{"formula": "amorphous InGaZnO₄ with a low mass density of 5.24 g cm⁻³", "case": "Ga atom (bonded to 4 O at 1.84 to 1.86 Å), pristine, quenched model 4", "xc": "HSE06 on r²SCAN geometries", "remark": "such values missed their lab check; a learned potential made the glass", "⁷¹Ga quadrupolar coupling constant C_Q [MHz]": 8.5}